formula & symmetry & system & method & remark & result \\
\hline
alpha-Al2O3 & R-3c & Cl on O's site next to Y on Al's site & r2SCAN & - & transition level above valence band (+2/+1) -0.31 eV \\
RTP (RbTiO(PO4)) & - & interstitial H (H_{i}) & HSE06 & - & transition level above valence band (+1/0) 4.00 eV; transition level below conduction band (+1/0) 0.79 eV \\
Hg4BeSe5 & I-4 & Se vacancy, site 2c at 0 0.5 0.25 & DD-RSH-CAM & further charges may be stable & transition level above valence band (+2/+1) 0.77 eV; transition level below conduction band (+2/+1) 0.00 eV; transition level above valence band (+1/0) 0.77 eV; transition level below conduction band (+1/0) 0.00 eV \\
Ca2AuSb & Fm-3m & substitutional N on the Sb site (N_{Sb}) & r2SCAN+rVV10 with HSE06 band edges & - & transition level above valence band (0/-1) 0.18 eV; transition level below conduction band (0/-1) 0.18 eV \\
(0 0 1) SO3 surface & P21/c & O termination above O and SO, from the bulk band edges & HSE06 & - & ionization energy 10.59 eV \\
Sr2BiScO6 & P21/c & interstitial H (H_{i}), in the growth that favours it most & r2SCAN with HSE06 band edges & further charges may be stable & formation energy with Fermi level in mid gap 0.42 eV \\
(1 1 1) full-Heusler Ni2ZrGa surface & - & half a plane of Ga termination above Ni & r2SCAN & - & tensile surface stress averaged over directions 1.4 N/m \\
(0 0 1) MgMo2O5 surface & Cmcm & O termination above Mo & r2SCAN+U & - & moment within spheres of topmost atoms (Mo) 0.78 μB \\
NdPS & Pnma & S vacancy (V_{S}), site 4c at 0.48 0.25 0.69 & HSE06 & 4f levels left out & transition level above valence band (+2/+1) 0.70 eV; transition level below conduction band (+2/+1) 0.06 eV; transition level above valence band (+1/0) 0.75 eV; transition level below conduction band (+1/0) 0.02 eV \\
La5Si3O13 & P63/m & neutral O vacancy (V_{O}), site 6h at 0.53 0.12 0.25, O-rich & r2SCAN & Another defect let the crystal relax to a form that is 13 meV per atom lower, so the crystal is unstable at 0 K & formation energy 3.73 eV \\
Mg3ZnO4 & Pmmm & interstitial H & DD-RSH-CAM & - & transition level above valence band (+1/-1) 5.56 eV; transition level below conduction band (+1/-1) 1.23 eV \\
(1 0 0) VF3 surface & C2/c & half a plane of F termination above F and V, from the bulk band edges & HSE06 & - & electron affinity 5.11 eV \\
w-BN & P63mc & substitutional Be on the B site (Be_{B}), in the growth that favours it most & r2SCAN with HSE06 band edges & further charges may be stable & formation energy with Fermi level at valence band top (charge 0) 2.61 eV; formation energy with Fermi level at valence band top (charge -1) 2.96 eV \\
Zr5Te4 & I4/m & dilute Al solute & r2SCAN & it replaces Te & heat of solution at saturation 1.72 eV; change of volume -1.3 Å³ per solute atom \\
LiHgAsCl6 & C2 & - & r2SCAN+rVV10 & - & layer step in vacuum level 0.21 eV; layer thickness between outermost nuclei 3.53 Å; layer spacing in the crystal 5.87 Å; shortest contact between layers 2.91 Å \\
SbAsSe3 & Pnma & interstitial H, in the growth that favours it most & r2SCAN+rVV10 with HSE06 band edges & - & formation energy with Fermi level at valence band top (charge +1) 0.73 eV; formation energy with Fermi level at valence band top (charge -1) 2.34 eV \\
Nb2S9 & P-1 & self-trapped hole & r2SCAN+rVV10 & - & trapping energy 0.09 eV; level above valence band 0.29 eV; distortion energy 0.20 eV \\
HfZrO4 & Pc & vacancy–W complex (V_{Hf}–W_{Hf}), an ordered alloy & HSE06 & W_Hf–v_Hf(-4) may not be converged; W_Hf–v_Hf can rearrange into a lower defect; a level of W_Hf–v_Hf may be missing & transition level above valence band (-3/-4) 4.25 eV; transition level below conduction band (-3/-4) 1.33 eV \\
Nb2.25Mo0.75B2 & P4/mbm & random alloy & r2SCAN & - & formation energy -0.66 eV per atom \\
Ba4Si23 & Pm-3n & (110) surface, ending in half a plane of BaSi over Si & r2SCAN & - & tensile surface stress averaged over directions 1.7 N/m \\
(1 1 0) Ta2MoO6 surface & C2/m & O termination above O and Ta & r2SCAN & - & outer atoms move out from slab middle (O) -0.04 Å \\
(0 2 1) C6H5Br3Se surface & C2/c & H (out of HBr) termination above half a plane of C2H2Br2, H, C, C, Br (out of HBr) and H & r2SCAN+rVV10 & - & outer atoms move out from slab middle (H) -0.22 Å \\
(1 0 1) Ba2SrRuO6 surface & I4/m & Sr termination above O & r2SCAN & - & work function 1.05 eV \\
DyPd2Si2 & I4/mmm & (001) surface, ending in half a plane of Dy over Si & r2SCAN & - & tensile surface stress averaged over directions 0.7 N/m \\
LaMg3Bi3 & R-3 & Mg on La's site, in the growth that favours it most & r2SCAN+rVV10 with HSE06 band edges & - & formation energy with Fermi level at valence band top (charge 0) 0.75 eV; formation energy with Fermi level at valence band top (charge -1) 0.76 eV \\
AuCu3-type YSn3 & Pm-3m & (110) surface, ending in YSn over 2 Sn & r2SCAN & - & work function 3.65 eV \\
(0 0 1) Sc2GeO5 surface & C2/c & GeO termination above Sc & r2SCAN & - & outer atoms move out from slab middle (O) 0.30 Å; outer atoms move out from slab middle (Ge) -0.62 Å \\
2H-WSe2 & P63/mmc & Zn on W's site & r2SCAN+rVV10 with HSE06 band edges & further charges may be stable & unpaired electrons (charge +1) 1 \\
ZnMo6Te6 & C2 & - & r2SCAN+rVV10 & - & exfoliation energy 20.0 meV/Å²; exfoliation energy 62 meV/atom; layer work function 4.36 eV; layer thickness between outermost nuclei 6.44 Å; layer strain when freed 0.0 % \\
LaCo2AsN & Cmcm & neutral Co vacancy (V_{Co}), Co-rich & r2SCAN & - & formation energy 0.34 eV \\
Al2CS & I-42d & substitutional B on the C site (B_{C}) & r2SCAN with HSE06 band edges & - & unpaired electrons (charge +2) 3; unpaired electrons (charge +1) 2; unpaired electrons (charge 0) 1; unpaired electrons (charge -1) 0.00 \\
(11-20) Ho3Mn3Ga2Si surface & P-62m & Mn termination above 2 Ho & r2SCAN & - & work function 2.98 eV \\